Computed values

Formula  Symmetry  Case  Theory  Remark  Result
Rh3Ga  Pmmn  (100) surface, 8.7 Å film  r2SCAN+SOC  -  D(E) averaged from about 0.2 eV below to about 0.2 eV above EF 1.045 states/eV per atom
CoCu4Al5  C2/m, monoclinic  -  HSE06  doubtful: it includes the strain energy of another functional's geometry  E_form -0.21 eV atom⁻¹
Li2SnS2O  P1, triclinic  -  MACE-MPA-0+D3(BJ) (machine-learned potential)  -  arithmetic mean of the Voigt and Reuss shear moduli 17.31 GPa; aggregate Young's modulus Y (VRH) 45.72 GPa; largest normal-mode wavenumber at the simulation cell's Brillouin-zone center 617.1 cm^-1; ΔH_mix relative to Li2SnO3 (Cmc21) and Li2SnS3 (Cmc21) 37.89 meV per atom; polycrystalline Poisson's ratio ν (Hill average) 0.321; vL (polycrystal) 4.457 km/s
Pt4Cu3Al  C2/m, monoclinic  -  r2SCAN  -  D(E) averaged from about 0.2 eV below to about 0.2 eV above EF 0.367 states/eV per atom